First-principles data

interstitial O2 in a-InGaZnO4, site bordering a void, geometry at charge 0: spin-triplet O2, both O atoms without metal bonds by DFT-HSE06 (remark: a learned potential made the glass; not checked against measurements, and a related check on crystals missed; one site in one model; includes a lasting rearrangement of the glass) -> trap depth Ec − Et (2-/0) 0.62 eV, trap depth Ec − Et (-/0) 1.00 eV